First-principles data

With ωB97M-V//r²SCAN+rVV10, we obtain for the reaction SiH3Cl → SiH3* + Cl* (opening one of the surface's Si-Ge bonds) on Si0.5Ge0.5(100)-(2×1), with one Cl on each dimer atom (1.22 nm² cell) (remark: r2SCAN+rVV10 missed its lab check on barriers; a lower path may exist; one random arrangement of the alloy) an activation barrier relative to the adsorbed state of 2.34 eV and a TS energy relative to separated reactants of 2.11 eV.
Calculations on the reaction [C8H17O3P]H* + Ru(EtCp)2 → [C8H17O3P]Ru(EtCp)* + EtCpH (Ru(EtCp)2 = bis(ethylcyclopentadienyl)ruthenium) at a full inhibitor layer of octylphosphonic acid (bound by OctPO3H2 → PC8H18O3* + ½ H2; 5.0 per nm²) on clean TiN(100) (1.78 nm² surface unit cell) with optB88-vdW//r²SCAN+rVV10 (remark: not checked against measurements; from a constrained structure, not a true saddle; its electronic state is in doubt) yield an activation barrier relative to the adsorbed state of 8.31 eV.
Calculations on the reaction Ge2H6 → GeH2(GeH3)* + H* on amorphous HfO2 surface bearing 6.7 OH groups per nm² (1.19 nm² surface unit cell) with rev-vdW-DF2//r²SCAN+rVV10 (remark: r2SCAN+rVV10 missed its lab check on barriers; one patch of a glass that a learned potential made; other bonds change too) yield an activation barrier relative to the adsorbed state of 1.44 eV and a TS energy relative to separated reactants of 0.94 eV.
With ωB97M-V//r²SCAN+rVV10, we obtain for the reaction O-H* + Ir(MeCp)(chd) → O-Ir(chd)* + MeCpH (Ir(MeCp)(chd) = (1,3-cyclohexadiene)(methylcyclopentadienyl)iridium) on amorphous SiO2 surface bearing 4.1 OH groups per nm² (1.45 nm² surface unit cell) (remark: r2SCAN+rVV10 missed its lab check on barriers; a lower path may exist; one patch of a glass that a learned potential made; the slab has a lower form) an activation barrier relative to the adsorbed state of 2.17 eV and a TS energy relative to separated reactants of 1.00 eV.
With r²SCAN+rVV10, we obtain for the reaction O-H* + MoO2(acac)2 → O-MoO2(acac)* + Hacac (MoO2(acac)2 = bis(acetylacetonato)dioxomolybdenum) at a full inhibitor layer of (dimethylamino)trimethylsilane (bound by SiMe3(NMe2) + H* → SiC3H9* + C2H7N; 2.7 per nm²), less one molecule per cell, on amorphous Al2O3 surface bearing 7.2 OH groups per nm² (1.11 nm² surface unit cell) (remark: not checked against measurements; crowded by its periodic images; one patch of a glass that a learned potential made; the slab has a lower form) an activation barrier relative to the adsorbed state of 0.95 eV.
Calculations on the reaction Si-H* + Hf(OiPr)4 → Si-Hf(OiPr)3* + iPrOH (Hf(OiPr)4 = tetraisopropoxohafnium) on H-capped silicon (100)-(2×1) surface, one H on each atom of the dimers (2.36 nm² surface unit cell) with optB88-vdW//r²SCAN+rVV10 (remark: r2SCAN+rVV10 missed its lab check on barriers) yield an activation barrier relative to the adsorbed state of 1.16 eV and a TS energy relative to separated reactants of 0.12 eV.
With optB88-vdW//r²SCAN+rVV10, we obtain for the reaction C7H18NSi* → CH2* + C6H16NSi* at a full inhibitor layer of (diethylamino)trimethylsilane (bound by SiMe3(NEt2) → SiC7H18N* + ½ H2; 1.9 per nm²) on pristine Ru(0001) (1.57 nm² surface unit cell) (remark: r2SCAN+rVV10 missed its lab check on layers' densities and losses) a reaction barrier of 0.35 eV.